Relaxed structures from a DFT study of the reaction P=O + HCl → P(Cl)-OH of one molecule with one P=O bond in borophosphosilicate glass with three B and two P to 14 Si (modelled as Si28B6P4O75)

They can include metastable forms, forms that only their symmetry keeps from distorting, and reference structures, such as a clean host or a free molecule. Many lattices were held, and may come from another functional. Learned potentials proposed many of the starting structures, and made any amorphous part.

A cell of the film with the gas or its products, at a minimum along the reaction's path (6 B, 1 Cl, 1 H, 75 O, 4 P and 28 Si atoms), relaxed in r2SCAN+rVV10:
115
Lattice="11.787 -0.1262 0.1582 -0.1263 11.8653 0.0899 0.1592 0.0905 11.5547" pbc="T T T"
Si 10.919 9.601 0.236
Si 3.939 11.708 0.171
O 4.882 1.156 0.524
Si 5.204 2.72 0.527
O 9.735 10.626 0.587
O 8.47 0.971 0.824
O 1.765 3.813 1.088
O 8.347 3.323 1.302
Si 5.626 7.271 1.322
Cl 10.902 2.385 1.403
O 3.833 10.698 1.422
O 4.605 8.464 1.633
O 11.296 8.762 1.559
H 11.646 0.852 1.722
B 8.888 2.04 1.663
O 4.962 5.838 1.776
O 0.224 0.027 1.877
O 5.451 3.382 2.018
O 7.046 7.544 2.01
B 4.16 9.628 2.188
O 2.89 1.946 2.405
P 2.328 3.285 2.456
P 4.936 4.644 2.789
B 8.106 7.317 2.822
O 3.349 4.416 2.913
B 11.477 8.735 2.878
O 8.732 1.779 3.037
O 8.561 6.063 3.049
O 0.063 7.726 3.33
O 8.748 8.39 3.42
O 1.172 3.463 3.463
O 3.987 9.712 3.553
O 8.325 10.996 3.585
P 11.672 11.397 3.574
O 10.518 4.439 3.736
O 11.344 9.896 3.686
Si 9.007 0.562 4.005
O 5.568 4.898 4.065
O 10.672 0.321 4.161
O 6.452 9.19 4.202
O 1.187 11.756 4.182
Si 9.342 5.413 4.304
Si 8.016 9.564 4.266
Si 0.108 4.292 4.37
O 0.779 5.707 4.819
Si 5.003 9.539 4.798
Si 11.703 6.964 4.975
O 8.303 4.636 5.237
O 10.149 6.543 5.183
O 8.434 0.906 5.448
O 5.148 10.898 5.635
Si 1.803 0.066 5.66
O 3.278 0.701 5.684
O 11.519 3.269 5.811
O 4.532 8.392 5.82
O 8.496 9.674 5.809
O 0.408 8.161 5.891
O 5.864 1.458 6.152
Si 4.726 0.327 6.324
O 0.736 1.061 6.297
O 1.614 10.467 6.407
Si 7.429 1.392 6.612
Si 7.792 4.394 6.745
Si 0.416 2.551 6.834
O 6.264 4.887 6.936
Si 1.189 9.024 7.008
B 8.442 9.036 7.021
O 7.893 2.835 7.11
O 8.449 7.679 7.083
O 1.803 3.258 7.244
O 2.505 8.215 7.442
Si 4.112 8.165 7.366
O 7.553 0.309 7.798
O 8.759 5.193 7.755
O 4.619 6.737 7.84
O 4.385 11.878 7.984
Si 5.221 5.271 8.09
O 4.007 4.214 8.179
O 8.395 9.738 8.187
O 11.24 2.274 8.273
Si 8.932 6.69 8.288
O 0.199 9.182 8.273
O 10.055 11.742 8.336
O 4.738 9.299 8.357
Si 2.427 4.079 8.462
O 1.71 5.546 8.605
O 10.479 6.922 8.671
Si 8.523 11.279 8.658
Si 4.183 10.662 9.034
O 0.893 0.471 9.106
Si 11.152 0.878 9.093
O 2.587 10.467 9.297
O 5.973 5.294 9.519
Si 11.434 7.935 9.474
O 8.012 6.977 9.588
B 1.683 6.206 9.811
O 2.16 3.347 9.91
O 0.898 7.291 10.001
Si 1.618 11.407 10.203
O 8.232 11.414 10.245
O 8.995 3.542 10.307
Si 6.898 6.217 10.453
O 4.844 11.055 10.464
O 10.526 0.958 10.56
O 10.59 8.662 10.641
O 2.453 5.734 10.867
O 2.74 0.362 11.11
O 0.634 10.509 11.09
O 6.711 2.975 11.205
Si 2.689 4.16 11.216
Si 9.346 0.134 11.306
O 6.004 7.276 11.28
O 4.222 3.744 11.434
P 8.07 3.757 11.409
O 7.592 5.255 11.584

A cell of the film with the gas or its products, at a minimum along the reaction's path (6 B, 1 Cl, 1 H, 75 O, 4 P and 28 Si atoms), relaxed in r2SCAN+rVV10:
115
Lattice="11.787 -0.1262 0.1582 -0.1263 11.8653 0.0899 0.1592 0.0905 11.5547" pbc="T T T"
Si 3.941 11.714 0.202
O 4.861 1.188 0.522
Si 5.149 2.754 0.536
O 9.693 10.656 0.521
O 8.291 0.9 0.841
O 1.64 3.651 1.042
O 8.438 3.256 1.2
Si 5.606 7.292 1.29
O 4.568 8.485 1.535
O 11.112 8.696 1.512
O 3.892 10.755 1.501
B 8.548 1.953 1.673
Cl 11.647 0.962 1.798
O 4.951 5.862 1.761
O 5.424 3.415 2.022
O 7 7.587 2.012
H 1.886 11.34 2.081
B 4.145 9.604 2.19
O 1.121 10.777 2.281
P 2.262 3.252 2.435
O 2.91 1.95 2.457
O 3.25 4.459 2.757
P 4.843 4.673 2.768
B 8.076 7.356 2.806
B 11.373 8.833 2.827
O 8.831 1.785 2.975
O 8.558 6.097 2.975
P 0.013 11.542 3.242
O 0.064 7.879 3.328
O 1.121 3.459 3.449
O 8.692 8.414 3.435
O 3.944 9.588 3.547
O 11.053 10.015 3.54
O 8.28 11.059 3.553
O 10.479 4.424 3.7
Si 9.119 0.553 3.993
O 5.389 4.904 4.086
O 1.247 0.107 4.168
O 10.714 0.295 4.178
Si 9.322 5.443 4.241
O 6.421 9.291 4.199
Si 7.994 9.632 4.247
Si 0.071 4.316 4.357
O 0.743 5.751 4.731
Si 4.957 9.533 4.806
Si 11.684 7.028 4.917
O 10.134 6.571 5.11
O 8.244 4.7 5.164
O 8.451 1.005 5.375
O 4.956 10.904 5.627
Si 1.71 0.161 5.715
O 3.194 0.802 5.791
O 11.489 3.323 5.825
O 8.478 9.746 5.789
O 0.37 8.166 5.899
O 4.595 8.364 5.853
O 5.848 1.438 6.073
Si 4.662 0.371 6.327
O 1.539 10.522 6.387
O 0.677 1.115 6.474
Si 7.415 1.432 6.529
Si 7.747 4.458 6.679
Si 0.373 2.639 6.887
O 6.239 5.004 6.903
O 7.805 2.897 7.038
Si 1.155 9.069 6.978
B 8.475 9.107 6.998
O 8.475 7.749 7.065
O 1.77 3.375 7.219
Si 4.097 8.206 7.384
O 2.491 8.28 7.397
O 7.579 0.36 7.723
O 8.751 5.235 7.674
O 4.55 0.085 7.919
O 4.586 6.794 7.937
Si 5.214 5.325 8.092
O 4.009 4.253 8.167
Si 8.944 6.719 8.236
O 8.48 9.815 8.164
O 10.191 0.016 8.332
O 0.187 9.206 8.264
O 11.233 2.429 8.368
Si 2.428 4.141 8.449
O 4.684 9.362 8.37
O 1.74 5.614 8.642
O 10.493 6.913 8.632
Si 8.537 11.361 8.628
Si 4.142 10.734 9.034
Si 11.11 1.043 9.205
O 0.83 0.621 9.301
O 2.536 10.603 9.277
Si 11.411 7.955 9.447
O 5.999 5.28 9.508
O 8.025 6.979 9.549
O 2.149 3.363 9.872
B 1.639 6.234 9.864
O 0.856 7.323 10.029
O 8.912 3.521 10.188
O 8.174 11.481 10.206
Si 1.563 11.45 10.271
Si 6.925 6.22 10.426
O 4.806 11.069 10.482
O 10.512 8.677 10.574
O 10.398 1.144 10.653
O 2.331 5.717 10.953
O 0.582 10.473 11.073
O 2.704 0.326 11.229
O 6.67 3.002 11.226
Si 2.607 4.136 11.222
Si 9.271 0.16 11.292
P 8.048 3.75 11.33
O 6.026 7.266 11.258
O 4.155 3.772 11.461
O 7.638 5.252 11.56
Si 11.005 9.669 11.754

A cell of the film after the reaction (6 B, 1 Cl, 1 H, 75 O, 4 P and 28 Si atoms), relaxed in r2SCAN+rVV10:
115
Lattice="11.787 -0.1262 0.1582 -0.1263 11.8653 0.0899 0.1592 0.0905 11.5547" pbc="T T T"
Si 3.949 11.717 0.2
O 4.848 1.208 0.497
Si 5.151 2.77 0.526
O 9.702 10.662 0.53
O 8.286 0.897 0.843
O 1.65 3.686 1.049
O 8.433 3.253 1.208
Si 5.617 7.295 1.3
O 11.094 8.683 1.514
O 3.94 10.762 1.496
O 4.579 8.485 1.554
B 8.534 1.949 1.68
Cl 11.618 1.024 1.812
O 4.964 5.865 1.773
H 1.741 11.436 1.88
O 5.433 3.416 2.018
O 7.018 7.588 2.009
B 4.169 9.618 2.197
O 1.073 10.817 2.216
O 2.909 1.956 2.436
P 2.271 3.263 2.435
O 3.267 4.459 2.775
P 4.86 4.672 2.774
B 8.089 7.351 2.809
B 11.359 8.822 2.829
O 8.796 1.777 2.986
O 8.563 6.09 2.983
P -0.007 11.548 3.225
O 0.054 7.868 3.328
O 8.708 8.408 3.439
O 1.134 3.463 3.454
O 11.063 10.006 3.543
O 3.966 9.616 3.553
O 8.257 11.048 3.563
O 10.485 4.416 3.71
Si 9.098 0.544 3.998
O 5.415 4.894 4.09
O 1.234 0.084 4.152
O 10.695 0.284 4.169
O 6.434 9.24 4.23
Si 9.326 5.435 4.251
Si 7.999 9.615 4.258
Si 0.08 4.313 4.363
O 0.748 5.749 4.736
Si 4.969 9.527 4.816
Si 11.684 7.022 4.922
O 10.136 6.561 5.122
O 8.248 4.691 5.172
O 8.451 0.994 5.39
O 5.011 10.899 5.638
Si 1.72 0.143 5.691
O 3.21 0.774 5.742
O 11.508 3.316 5.829
O 8.499 9.742 5.794
O 0.376 8.163 5.898
O 4.557 8.368 5.854
O 5.849 1.446 6.077
Si 4.671 0.366 6.313
O 1.557 10.51 6.378
O 0.699 1.102 6.463
Si 7.415 1.43 6.54
Si 7.746 4.454 6.686
Si 0.389 2.623 6.885
O 6.238 5.001 6.907
O 7.808 2.894 7.049
Si 1.154 9.067 6.981
B 8.474 9.103 7.003
O 8.462 7.744 7.067
O 1.787 3.353 7.231
Si 4.085 8.206 7.391
O 2.479 8.272 7.426
O 7.573 0.359 7.737
O 8.746 5.233 7.683
O 4.528 0.092 7.904
O 4.589 6.798 7.94
Si 5.216 5.328 8.098
O 4.011 4.259 8.18
Si 8.939 6.719 8.24
O 8.47 9.809 8.168
O 10.189 0.005 8.336
O 0.173 9.219 8.257
O 11.241 2.412 8.36
O 4.682 9.368 8.365
Si 2.43 4.137 8.457
O 1.728 5.605 8.636
O 10.49 6.919 8.622
Si 8.533 11.354 8.635
Si 4.138 10.742 9.025
Si 11.108 1.034 9.207
O 0.827 0.613 9.313
O 2.535 10.602 9.277
Si 11.402 7.963 9.44
O 6.005 5.287 9.512
O 8.031 6.983 9.558
O 2.154 3.368 9.886
B 1.633 6.24 9.851
O 0.852 7.332 10.013
O 8.927 3.532 10.2
O 8.175 11.47 10.214
Si 1.559 11.435 10.277
Si 6.929 6.225 10.434
O 4.806 11.09 10.466
O 10.389 1.146 10.649
O 10.5 8.675 10.572
O 2.333 5.736 10.942
O 0.579 10.448 11.066
O 6.676 3.009 11.219
Si 2.614 4.159 11.224
Si 9.27 0.159 11.297
O 2.691 0.293 11.257
P 8.054 3.755 11.336
O 6.028 7.269 11.265
O 4.165 3.805 11.463
O 7.641 5.256 11.568
Si 10.998 9.66 11.757

A cell of the film after the gas was taken out (6 B, 75 O, 4 P and 28 Si atoms), relaxed in r2SCAN+rVV10:
113
Lattice="11.787 -0.1262 0.1582 -0.1263 11.8653 0.0899 0.1592 0.0905 11.5547" pbc="T T T"
Si 10.939 9.622 0.273
Si 3.949 11.692 0.253
O 9.708 10.624 0.521
O 4.928 1.12 0.612
Si 5.159 2.696 0.585
O 8.356 0.902 0.819
O 1.604 3.439 0.955
O 8.485 3.25 1.204
Si 5.633 7.264 1.346
O 3.837 10.689 1.508
B 8.636 1.946 1.646
O 4.606 8.457 1.625
O 11.272 8.811 1.615
O 4.982 5.847 1.846
O 0.05 0.175 1.891
O 7.049 7.575 2.025
O 5.403 3.401 2.055
B 4.169 9.596 2.238
P 2.236 3.154 2.369
O 2.966 1.906 2.489
O 3.162 4.441 2.608
P 4.752 4.63 2.793
B 8.125 7.34 2.815
O 8.987 1.755 2.933
B 11.511 8.797 2.933
O 8.577 6.076 3.006
O 0.104 7.755 3.344
O 1.062 3.352 3.354
O 8.768 8.4 3.429
P 11.677 11.47 3.525
O 4.016 9.632 3.606
O 8.34 11.024 3.559
O 10.466 4.368 3.691
O 11.42 9.927 3.749
Si 9.095 0.553 4
O 5.169 4.801 4.168
O 6.493 9.22 4.241
O 1.198 11.849 4.167
O 10.685 0.276 4.319
Si 0.069 4.217 4.312
Si 9.339 5.4 4.261
Si 8.056 9.593 4.264
O 0.772 5.627 4.719
Si 11.735 6.914 4.943
Si 5.039 9.524 4.853
O 10.175 6.495 5.142
O 8.252 4.669 5.184
O 8.355 1.04 5.318
Si 1.764 0.048 5.651
O 5.138 10.893 5.678
O 3.251 0.663 5.751
O 11.497 3.211 5.772
O 8.571 9.725 5.795
O 0.44 8.026 5.937
O 4.63 8.37 5.897
O 5.827 1.474 6.15
Si 4.711 0.326 6.362
O 0.735 1.034 6.38
O 1.54 10.425 6.352
Si 7.404 1.443 6.554
Si 7.786 4.445 6.714
Si 0.424 2.55 6.825
O 6.283 4.996 6.936
Si 1.186 8.987 6.998
B 8.539 9.089 7.011
O 7.847 2.884 7.08
O 1.815 3.307 7.142
O 8.545 7.732 7.078
O 2.538 8.249 7.449
Si 4.141 8.187 7.429
O 7.622 0.335 7.703
O 8.796 5.224 7.697
O 4.568 0.043 7.949
O 4.623 6.768 7.964
O 4.033 4.216 8.127
Si 5.233 5.292 8.108
O 8.508 9.797 8.173
O 10.233 -0.018 8.318
O 11.296 2.362 8.316
Si 8.961 6.707 8.276
O 0.213 9.141 8.281
Si 2.453 4.066 8.393
O 4.737 9.33 8.423
O 1.742 5.524 8.618
Si 8.575 11.347 8.625
O 10.487 6.894 8.742
Si 4.185 10.701 9.087
O 0.891 0.573 9.246
Si 11.17 0.997 9.187
O 2.58 10.557 9.322
O 5.984 5.233 9.545
O 7.977 6.969 9.541
Si 11.464 7.916 9.512
O 2.188 3.246 9.791
B 1.656 6.127 9.851
O 0.917 7.244 10.031
O 8.901 3.453 10.184
O 8.221 11.493 10.198
Si 1.627 11.464 10.283
Si 6.912 6.19 10.446
O 4.84 11.049 10.533
O 10.492 1.099 10.651
O 10.643 8.654 10.684
O 2.319 5.57 10.937
O 0.66 10.519 11.132
O 2.765 0.388 11.198
Si 2.604 3.984 11.172
Si 9.336 0.143 11.285
O 6.682 2.974 11.28
P 8.059 3.717 11.337
O 6.021 7.219 11.308
O 4.153 3.654 11.453
O 7.672 5.226 11.552
